First-principles data

| Formula | Symmetry | Functional | E$_f$ [eV/atom] |
|---|---|---|---|
| CsGdF$_4$ | Pmma, orthorhombic | DFT-r2SCAN | -3.90 |